r2SCAN+rVV10 run on bare W(110), reaction Hf(NMe2)4 → C8H23HfN4* + H* (by C-H scission; Hf(NMe2)4 = tetrakis(dimethylamido)hafnium) at a full inhibitor layer of hexafluoroacetylacetone (enol) (bound by Hhfac → C5HO2F6* + ½ H2; 2.0 per nm²), 1.48 nm² cell (remark: the inhibitors move aside, over an unknown barrier) finished: net Bader charge of the reacting W atom at the TS = 0.17 e, net Bader charge of the reacting C atom at the TS = 0.55 e, net Bader charge of the reacting H atom at the TS = -0.25 e